We ran DFT (r2SCAN) on N trapped at a vacancy of Al in V2AlC (P63/mmc) (N next to 2 Al and 2 V) and found that its smallest ħω of the three localized N modes in a rigid host lattice is 52 meV, its N vibrational energy ħω (middle of three modes, frozen host lattice) is 54 meV and its vibrational quantum hν of N in a rigid host (stiffest of three modes) is 74 meV.